Simulation summary

DFT-r2SCAN run on MgTiO3 (magnesium titanium oxide) (space group C2/m, no. 12), (001) in-plane biaxial strain of +1% finished: longest O bond length in the first coordination shell = 2.319 Å, (001) out-of-plane strain = -0.794 %
DFT-PBEsol run on columbite O2Ti finished: longest O bond length in the first coordination shell = 2.084 Å
DFT-PBEsol run on WMoO6 (tungsten molybdenum oxide) (space group P2_1, no. 4), (001) in-plane biaxial strain of +1% finished: longest O bond length in the first coordination shell = 2.069 Å, (001) out-of-plane strain = -0.239 %
DFT-PBE run on MgCdZn2O4 (magnesium cadmium zinc oxide) (space group Amm2, no. 38), (001) in-plane biaxial strain of -1.2% finished: longest O bond length in the first coordination shell = 2.246 Å, (001) out-of-plane strain = 1.174 %
DFT-PBEsol run on MnNi3O4 (manganese nickel oxide) (space group P2/m, no. 10), (001) in-plane biaxial strain of -1% finished: longest O bond length in the first coordination shell = 2.102 Å, (001) out-of-plane strain = 0.997 %
DFT-PBE run on GeN2OSi (space group P2_1, no. 4) (remark: doubtful) finished: longest O bond length in the first coordination shell = 1.777 Å
DFT-PBEsol run on MgZnO2 (magnesium zinc oxide) (space group Cm, no. 8), (001) in-plane biaxial strain of +1.5% finished: longest O bond length in the first coordination shell = 2.004 Å, (001) out-of-plane strain = -1.663 %
DFT-PBE run on Pb2TiSnO6 (lead titanium tin oxide) (space group Pmm2, no. 25), (010) in-plane biaxial strain of +0.5% finished: longest O bond length in the first coordination shell = 2.267 Å, (010) out-of-plane strain = -0.354 %
DFT-PBEsol run on CO4Si (space group C2, no. 5), P = 5 GPa finished: longest O bond length in the first coordination shell = 1.613 Å, volume change = -14.29 %
DFT-PBE run on Ge2N2O (space group Cmc21), +1.2% biaxial strain in the (100) plane finished: longest O bond length in the first coordination shell = 1.793 Å, (100) out-of-plane strain = -0.540 %
DFT-PBEsol run on HfVO4 (hafnium vanadium oxide) (space group P2_1/c, no. 14), uniaxial strain ε = +0.8% along [010] finished: longest O bond length in the first coordination shell = 2.096 Å, mean transverse normal strain = -0.322 %
DFT-PBEsol run on Ta2O5 (tantalum oxide) (space group Pbam, no. 55), (001) in-plane biaxial strain of -3% finished: longest O bond length in the first coordination shell = 2.020 Å, (001) out-of-plane strain = -0.711 %
r2SCAN+D3(BJ) run on MgSn5O6 (magnesium tin oxide) (space group Cm, no. 8), P = 20 GPa finished: longest O bond length in the first coordination shell = 2.155 Å, volume change = -21.70 %
DFT-PBEsol run on Mg3Zn5O8 (magnesium zinc oxide) (space group Cm, no. 8), uniaxial strain ε = -0.5% along [100] finished: longest O bond length in the first coordination shell = 1.995 Å, mean transverse normal strain = 0.164 %
rev-vdW-DF2 run on MoO3 (space group Cmcm), at 1 GPa finished: longest O bond length in the first coordination shell = 1.942 Å, volume change = -2.873 %
DFT-PBE run on MgZn3O4 (magnesium zinc oxide) (space group Cm, no. 8), (100) in-plane biaxial strain of -4.5% finished: longest O bond length in the first coordination shell = 1.981 Å, (100) out-of-plane strain = 3.980 %